Calculated properties

gas-phase dissociation BMe2(AsH3) → BMe(AsH3) + CH3
functional: PBE0-D3(BJ)//ωB97X-D3(BJ)
remark: not checked against measurements; a ground state's spin is unsure; the neutral has a lower form
bond cleavage energy at 0 K: 3.90 eV

As-doped Pt(111) (one substitutional dopant, site 4.6 Å below the surface)
functional: RPBE on rescaled rev-vdW-DF2 geometries
remark: the same calculation in rev-vdW-DF2 missed its lab check on pure metals
E_subst for As replacing Pt, with μ(As) = E(AsH3, gas) − (3/2)E(H2, gas) and μ(Pt) = E(solid Pt) per atom: -0.45 eV

CH2CHCHN(CH2)CH2 adsorbed on Si-terminated NiSi2(111)
functional: r2SCAN+rVV10//rev-vdW-DF2
remark: the same calculation in rev-vdW-DF2 missed its lab check
formation energy w.r.t. CH4(g) + NH3(g) + H2(g): 5.46 eV

gaseous GaO⁺, cation of: gallium monoxide
functional: ωB97M-V//ωB97X-D3(BJ)
2S+1 (ground state): 3

aqueous cleavage of the Ti-N bond of Ti(OH)3-NH2 (a cluster model of the oxidised surface of a nitride of Ti) by HO2⁻ (keeping its O-O bond), 1 M etchant, 3 more waters treated explicitly, bond from the metal to the incoming group forms first
functional: r2SCAN-D4/SMD//B3LYP-D4
remark: this method missed its lab check; the change with temperature is unreliable; the metal has fewer neighbors than in many solids, so may react far more easily than its film; the metal may hold too few waters; ωB97M-V's barriers on metals are below measured ones
log₁₀(k_TST/s⁻¹) per bond (80 °C, [etchant] = 1 M): 7.4

amorphous In-Ga-Zn oxide (In:Ga:Zn = 4:2:3), O atom (bonded to 1 In, 1 Ga and 2 Zn at 1.96 to 2.17 Å), defect-free, quenched sample 2
functional: r²SCAN
remark: such values missed their lab check; a learned potential made the glass
NQCC C_Q for ¹⁷O: 2.27 MHz
EFG tensor asymmetry: 0.25

HZO (Pc, #7), copper on the hafnium site (Cu_Hf), μ_tot(q = +1) = 4 μB, μ_tot(q = 0) = 3 μB
functional: HSE06
remark: one charge is never the lowest (negative U); the same atoms are lower as another defect; the spin is unsure; the host itself traps this carrier about as well
(0/+1) thermodynamic transition level above the valence band edge: 0.50 eV
(0/+1) thermodynamic transition level below the conduction band edge: 5.12 eV

interstitial Zn in amorphous W2N, initially placed in the largest voids and relaxed, averaged over sites
functional: PBEsol on r2SCAN geometries
remark: not checked against measurements; a learned potential made the glass
E_sol (ref. bulk Zn): 0.44 eV

gallium phosphide, fluorine on the phosphorus site (F_P)
functional: r²SCAN
d_min(F–Ga), q = +2: 2.06 Å
off-center displacement of F (charge state +2): 0.64 Å
d_min(F–Ga), q = 0: 2.03 Å
off-center displacement of F (charge state 0): 1.04 Å

Ti-site vacancy in a-TiB2, averaged over sites
functional: PBEsol on r2SCAN geometries
remark: not checked against measurements; a learned potential made the glass; sites were chosen for an easy hop of the host's atom
ΔE_f relative to bulk titanium: 3.67 eV

O on S's site beside O on S's site in the same plane in free-standing monolayer 2H-MoS2
functional: rev-vdW-DF2
favored charge state with the Fermi energy at the gap centre: 0.00 e

B2 on the Al-terminated (001) surface of θ-phase CuAl2
functional: rev-vdW-DF2
q_Bader(ads): -2.77 e
change in work function due to adsorption of one adsorbate per 1.46 nm²: 0.34 eV
highest adsorbate normal-mode frequency (harmonic approximation): 1185 cm-1

O vacancy close to the Al0.25Ga0.75N(0001)/Al2O3 interface, Al0.25Ga0.75N(0001)/a-Al2O3, Ga face, interface 1, distance 0.8 Å into a-Al2O3
functional: HISS
remark: one site in one model; a nearby site is lower; a lower state of another sort isn't counted; a lower structure may be missing; the same calculation in HSE06 missed its lab check
defect transition level (+2/0) above E_V of Al0.25Ga0.75N: 2.88 eV

an O vacancy in a stack of amorphous Al2O3 between Ru(0001) electrodes, 2.2 Å from the electrode's outer plane at interface 2, at a site bonded to 2 Al + 1 Ru, 10.5×10¹³ per cm²
functional: r²SCAN
remark: one site in one model; not checked against measurements
E^f at E_F of the metal electrode, vs. O2 molecules: 4.21 eV
reaction energy for O scavenging from this site by the electrode, interstitial incorporation in its interior (negative = exothermic): 5.14 eV
energy to move O from this site to the nearer interface (negative if favorable): 1.05 eV

the aqueous cleavage of the B-N bond of B(OH)2-NHSiH3 (a cluster model of SiBN) by acid hydrolysis with H3O⁺, 3 further explicit waters, etchant at 1 mol/L, associative path
functional: DLPNO-CCSD(T)/CBS//B3LYP-D4 plus ωB97M-V/SMD solvation
remark: this method missed its lab check; in ωB97M-V/SMD it lies below a neighboring minimum, so is no barrier from that side
relative Gibbs energy of TS2 (hydrogen transfer, 25 °C, separated reactants as zero): 31.4 kJ mol⁻¹

the reaction SiOC(CH3)(CHC(CH3)(O))* → acac* + Si* on Co(0001), acac: acetylacetonate
functional: harmonic transition-state theory on RPBE//rev-vdW-DF2
log₁₀ of the forward rate constant k_f (s⁻¹) at 200 °C: 3.8
log₁₀ of the forward rate constant k_f (s⁻¹) at 300 °C: 5.3
log₁₀ of the forward rate constant k_f (s⁻¹) at 400 °C: 6.4
log10 of the reverse rate constant in s⁻¹ at 300 °C, per site at unit coverages: 9.2

AuAl (P21/m), Au vacancy, cell with β = 92°
functional: r²SCAN
remark: not checked against measurements; a lower path may exist
saddle-point volume minus initial-state volume for a jump along b: 2.0 Å^3
effective attempt frequency ν* from the Vineyard formula, b direction: 9.1 THz
unstable-mode frequency (magnitude) at the saddle point for diffusion along the b axis: 1.5 THz

gas-phase reaction TeI2 → TeI + I
functional: a collision-limit estimate on ωB97M(2)//PBE0-D3(BJ)
remark: not checked against measurements; spin-orbit coupling is treated only roughly
log10 of an upper bound on the high-pressure rate constant in s⁻¹ at 200 °C: -0.8
log10 of an upper bound on the high-pressure rate constant in s⁻¹ at 300 °C: 2.0
log10 of an upper bound on the high-pressure rate constant in s⁻¹ at 400 °C: 4.0

Si0.5Ge0.5(100)-(2×1), with one H on each dimer atom, reaction Si-H* + TiCl4 → Si-TiCl3* + HCl (ligand exchange on a hydrogen-ended surface), 1.22 nm² cell
functional: transition-state theory on rev-vdW-DF2//r2SCAN+rVV10
remark: not checked against measurements; one random arrangement of the alloy
log10 of the surface reaction rate constant in s⁻¹, starting from the adsorbed state, at 300 °C: 0.5
log10 of the surface reaction rate constant in s⁻¹, starting from the adsorbed state, at 400 °C: 2.3

gaseous Hf(EtCp)⁺, singlet, cation of: (ethylcyclopentadienyl)hafnium
functional: ωB97X-D3(BJ)
remark: a ground state's spin is unsure
Hf Hirshfeld charge: 0.73 e
EtCp ligand charge (Hirshfeld): 0.27 e

N-covered Ir(111) at a coverage of 11.8 N atoms/nm², starting from the clean surface, 0.76 nm² surface cell
functional: r2SCAN+rVV10
remark: this method missed its lab check on level shifts
work function: 6.73 eV
shift in work function (ΔΦ) caused by the surface modification: 1.08 eV

CrB-type yttrium monosilicide
functional: PBEsol
remark: not checked against measurements
λ: 0.246
transport e-ph coupling strength in the a direction, λ_tr,a: 0.272
transport e-ph coupling strength in the b direction, λ_tr,b: 0.258
λ_tr along the c axis: 0.306
ω_ln (log-averaged phonon frequency): 22.3 meV

amorphous Si2N2O with 1.7 NH2, 3.4 OH and 3.4 NH per nm², etch step (*NH)2(*O)Si(OH) + HF(g) + NH3(g) → (*NH)(*O)SiF(OH) + *NH2 + NH3(g) (HF breaking the Si-N back bond, with NH3 as the proton's relay), at the Si that starts bonded to O at 1.62, O at 1.66, N at 1.70 and N at 1.73 Å, whose 1.73 Å bond breaks, 1.18 nm² cell
functional: r2SCAN+rVV10
remark: one patch of a glass that a learned potential made; one site of one small amorphous model; the surface is metastable, as it has a lower form
Hirshfeld charge on the reacting F atom at the transition state: -0.26 e

uncharged aqueous species [Zr(C2H4NO2)(OH)3(H2O)], octahedral, singlet, ligand bound by 1 amine N and 1 carboxyl O; ligand, in any protonation state: glycinate
functional: ωB97M-V/SMD//B3LYP-D4 with 12 explicit outer waters
total charge on the outer waters from IAO population analysis: -0.10 e

gaseous Li(acac), acac: acetylacetonato
functional: PBE0-D3(BJ)
magnitude of the dipole moment: 1.26 D
E(HOMO): -6.15 eV
calculated frontier orbital energy gap: 5.49 eV
ZPVE: 298.6 kJ mol⁻¹
S⦵(298 K): 370 J/(mol K)
harmonic wavenumber of the most intense infrared absorption: 1523 cm-1

amorphous Ga2O3 (a-Ga2O3), O atom (bonded to 3 Ga; 3.82 Å from the defect) at interstitial H (charge +1; as a hydroxyl; nearest metals Ga at 2.5 Å, Ga at 2.6 Å, Ga at 2.9 Å, Ga at 3.0 Å and Ga at 3.3 Å)
functional: r²SCAN
remark: not checked against measurements; a learned potential made the glass; without the cell's charged background, about 0.2 eV higher per unit of positive charge; with the core hole its sign may differ
initial-state chemical shift of the O 1s binding energy from its mean in the defect-free film: -0.07 eV
defect-induced initial-state shift in the O 1s binding energy of the same atom: 0.04 eV

gaseous NiCp⁺, triplet, cation of: (cyclopentadienyl)nickel
functional: ωB97X-D3(BJ)
zero-point vibrational energy: 2.320 eV

the gas-phase dissociative electron attachment e⁻ + AlMe(OMe) → Al(OMe) + CH3⁻
functional: r2SCAN-D4//ωB97X-D3(BJ)
remark: not checked against measurements
0 K thermochemical threshold energy: 1.61 eV

a shorted capacitor of wurtzite Al0.75Y0.25N (0001) between Cu(111) electrodes, 8 cation planes thick, ordered alloy with zigzag chains of the rarer cation, fcc Cu strained to fit the film, abrupt single-domain model
functional: LDA on r2SCAN+rVV10 geometries
remark: the same calculation in r2SCAN+rVV10 missed its lab check; includes any change in the interface's bonding
n-type SBH difference between polarization states (away from minus toward the electrode): -0.05 eV

amorphous InGaZnO4, O atom (bonded to 2 In and 2 Zn; 3.08 Å from the defect) at interstitial H (charge -1; as a hydroxyl; nearest metals Ga at 2.2 Å, Zn at 2.3 Å, Ga at 2.7 Å, Ga at 2.7 Å and In at 3.0 Å)
functional: LAK on r2SCAN geometries
remark: such values missed their lab check; a learned potential made the glass; metals trap two of the electrons, and in HSE06 such forms are almost never as stable as charge +1
NQCC C_Q for ¹⁷O: 1.70 MHz

In-Ga-Zn oxide (amorphous, 2:1:2 metal atomic ratio), O atom (bonded to 3 In and 1 Ga; 3.46 Å from the defect) at interstitial H (charge +1; as a hydroxyl; nearest metals In at 2.6 Å, In at 2.7 Å, Zn at 2.7 Å, Zn at 2.8 Å and Zn at 3.0 Å)
functional: LAK on r2SCAN geometries
remark: such values missed their lab check; a learned potential made the glass; the sign means little, as η is near 1
NQCC C_Q for ¹⁷O: 1.81 MHz

[MoO2F4]³⁻ in aqueous solution, S = 1/2 state in an octahedral environment
functional: B3LYP-D4/C-PCM with 12 explicit outer waters
mean Mo–F bond distance: 2.076 Å
mean Mo–oxo bond distance: 1.772 Å
total number of HBs donated to the outer solvating waters: 0.00
number of H-bonds accepted by the solute from the outer waters: 11